First-principles data

Calculations on Ba2GaSiP (space group P21/m) with r2SCAN+rVV10 shifted to the HSE06 gap yield a refractive index at 589 nm (along b) of 2.90, a refractive index at 589 nm (along c) of 3.06 and a refractive index at 589 nm (perpendicular to the bc plane) of 3.63.

With r2SCAN+rVV10, we obtain for C4H6CdN8S2 (space group P21/c) a bulk modulus of 24 GPa.

Calculations on CsCoBr4 (space group I4122) with r2SCAN+U+rVV10 shifted to the HSE06 gap yield a calculated onset above band gap of 0.02 eV, an onset of direct absorption at 10 per μm of 2.32 eV, a direct absorption at 589 nm of 0.00 per μm and an efficiency of an ideal solar cell 0.5 μm thick by direct absorption of 16.2 %.

Calculations on SrPtSn2Si (space group I4mm) with DFT-r2SCAN yield a field gradient Vzz (Si) of -4.33 ×10²¹ V/m² and a field gradient's asymmetry (Si) of 0.00.